{"formula": "the gas-phase dissociation ZnMe(OAc) → ZnMe + OAc", "xc": "PBE0-D3(BJ)//ωB97X-D3(BJ)", "remark": "not checked against measurements", "BDE(0 K) [eV]": 4.31}
{"formula": "gas-phase HfCl(OH) fragmenting into Hf(OH) and atomic chlorine", "xc": "CCSD(T)//ωB97X-D3(BJ)", "remark": "not checked against measurements; the spin-orbit correction may lower a closed shell slightly too much", "BDE(0 K) [eV]": 5.19}
{"formula": "the gas-phase dissociation Ta(NtBu)(OH)2 → Ta(NtBu)(OH) + OH", "xc": "B2GP-PLYP-D3(BJ)//ωB97X-D3(BJ)", "remark": "not checked against measurements", "BDE(0 K) [eV]": 5.54}
{"formula": "gas-phase dissociation Te(iPr)F → Te(iPr) + F", "xc": "PBE0-D3(BJ)//ωB97X-D3(BJ)", "remark": "not checked against measurements; a structure keeps a stray imaginary mode", "BDE(0 K) [eV]": 3.48}
{"formula": "gas-phase dissociation Si(vinyl)Cl3 → Si(vinyl)Cl2 + Cl", "xc": "PBE0-D3(BJ)//ωB97X-D3(BJ)", "remark": "not checked against measurements", "BDE(0 K) [eV]": 4.62}
{"formula": "gas-phase dissociation MgCp(NHMe) → Mg(NHMe) + Cp", "xc": "r2SCAN-D4//ωB97X-D3(BJ)", "remark": "not checked against measurements", "BDE(0 K) [eV]": 3.40}
{"formula": "the gas-phase dissociation AlMe(vinyl) → AlMe + C2H3", "xc": "r2SCAN-D4//ωB97X-D3(BJ)", "remark": "not checked against measurements", "BDE(0 K) [eV]": 2.34}
{"formula": "the gas-phase dissociation MoCl5(SH) → MoCl4(SH) + Cl", "xc": "PBE0-D3(BJ)//ωB97X-D3(BJ)", "remark": "not checked against measurements", "BDE(0 K) [eV]": 1.07}
{"formula": "the gas-phase dissociation SiMe3(NH2) → SiMe3 + NH2", "xc": "CCSD(T)//ωB97X-D3(BJ)", "remark": "not checked against measurements", "BDE(0 K) [eV]": 4.64}
{"formula": "gas-phase dissociation SbMe2 → SbMe + CH3", "xc": "B2GP-PLYP-D3(BJ)//ωB97X-D3(BJ)", "remark": "not checked against measurements", "BDE(0 K) [eV]": 2.21}
{"formula": "the gas-phase dissociation Si(iPr)Cl3 → Si(iPr)Cl2 + Cl", "xc": "r2SCAN-D4//ωB97X-D3(BJ)", "remark": "not checked against measurements", "BDE(0 K) [eV]": 4.68}
{"formula": "gas-phase dissociation ZrCpH → ZrH + Cp", "xc": "CCSD(T)//ωB97X-D3(BJ)", "remark": "not checked against measurements; a ground state's spin is unsure", "BDE(0 K) [eV]": 4.95}
{"formula": "gas-phase dissociation GaMe(CF3) → GaMe + CF3", "xc": "B2GP-PLYP-D3(BJ)//ωB97X-D3(BJ)", "remark": "not checked against measurements", "BDE(0 K) [eV]": 1.41}
{"formula": "the gas-phase dissociation BMe(NEtMe) → BMe + NEtMe", "xc": "PBE0-D3(BJ)//ωB97X-D3(BJ)", "remark": "not checked against measurements", "BDE(0 K) [eV]": 4.30}
{"formula": "gas-phase dissociation Hf(SMe)4 → Hf(SMe)3 + SMe", "xc": "PBE0-D3(BJ)//ωB97X-D3(BJ)", "remark": "not checked against measurements", "BDE(0 K) [eV]": 3.95}
{"formula": "bond scission in a free Ru(CO)3 molecule to form Ru(CO)2 and CO", "xc": "r2SCAN-D4//ωB97X-D3(BJ)", "remark": "not checked against measurements", "BDE(0 K) [eV]": 1.91}
{"formula": "gas-phase dissociation PhNMe2 → Ph + NMe2", "case": "parent molecule: N,N-dimethylaniline", "xc": "r2SCAN-D4//ωB97X-D3(BJ)", "remark": "not checked against measurements", "BDE(0 K) [eV]": 3.65}
{"formula": "gas-phase BrNO fragmenting into NO and atomic bromine", "xc": "CCSD(T)//ωB97X-D3(BJ)", "remark": "not checked against measurements", "BDE(0 K) [eV]": 1.09}
{"formula": "gas-phase dissociation GaCpMe → GaCp + CH3", "xc": "CCSD(T)//ωB97X-D3(BJ)", "remark": "not checked against measurements", "BDE(0 K) [eV]": 0.24}
{"formula": "the gas-phase dissociation Nb(OEt)5 → Nb(OEt)4 + OEt", "xc": "PBE0-D3(BJ)//ωB97X-D3(BJ)", "remark": "not checked against measurements; a structure keeps a stray imaginary mode", "BDE(0 K) [eV]": 3.66}
{"formula": "the gas-phase dissociation GaMe(AsH3) → Ga(AsH3) + CH3", "xc": "PBE0-D3(BJ)//ωB97X-D3(BJ)", "remark": "not checked against measurements", "BDE(0 K) [eV]": 2.48}
{"formula": "the gas-phase dissociation MoCl4(OH) → MoCl4 + OH", "xc": "r2SCAN-D4//ωB97X-D3(BJ)", "remark": "not checked against measurements", "BDE(0 K) [eV]": 2.65}
{"formula": "gas-phase dissociation As(SiMe3)Cl2 → AsCl2 + SiMe3", "xc": "B2GP-PLYP-D3(BJ)//ωB97X-D3(BJ)", "remark": "not checked against measurements", "BDE(0 K) [eV]": 2.77}
{"formula": "bond scission in a free Mo(O2CH)2 molecule to form Mo(O2CH) and O2CH", "xc": "B2GP-PLYP-D3(BJ)//ωB97X-D3(BJ)", "remark": "not checked against measurements", "BDE(0 K) [eV]": 5.67}
{"formula": "gas-phase dissociation MoCp(NH2)2 → MoCp(NH2) + NH2", "xc": "r2SCAN-D4//ωB97X-D3(BJ)", "remark": "not checked against measurements; a ground state's spin is unsure", "BDE(0 K) [eV]": 3.14}
{"formula": "gas-phase dissociation CH2=C=O → CH2C + O", "case": "parent molecule: ketene", "xc": "CCSD(T)//ωB97X-D3(BJ)", "remark": "not checked against measurements", "BDE(0 K) [eV]": 7.19}
{"formula": "gas-phase NbBr3 fragmenting into NbBr2 and atomic bromine", "xc": "ωB97M-V//ωB97X-D3(BJ)", "remark": "not checked against measurements", "BDE(0 K) [eV]": 3.59}
{"formula": "OH + OH dissociation channel of the isolated H2O2 molecule", "case": "parent molecule: hydrogen peroxide", "xc": "r2SCAN-D4//ωB97X-D3(BJ)", "remark": "not checked against measurements", "BDE(0 K) [eV]": 1.93}
{"formula": "the gas-phase dissociation IrF2Cl2 → IrF2Cl + Cl", "xc": "PBE0-D3(BJ)//ωB97X-D3(BJ)", "remark": "not checked against measurements", "BDE(0 K) [eV]": 2.67}
{"formula": "gas-phase dissociation i-C3F7OCH3 → CF3CF(O)CF3 + CH3", "case": "parent molecule: heptafluoroisopropyl methyl ether", "xc": "B2GP-PLYP-D3(BJ)//ωB97X-D3(BJ)", "remark": "not checked against measurements", "BDE(0 K) [eV]": 3.68}
{"formula": "gas-phase ReF2 fragmenting into ReF and atomic fluorine", "xc": "ωB97M-V//ωB97X-D3(BJ)", "remark": "not checked against measurements; a ground state's spin is unsure", "BDE(0 K) [eV]": 5.12}
{"formula": "gas-phase dissociation RuCp → Ru + Cp", "xc": "B2GP-PLYP-D3(BJ)//ωB97X-D3(BJ)", "remark": "not checked against measurements; an atom's spin-orbit lowering may be too small", "BDE(0 K) [eV]": 3.43}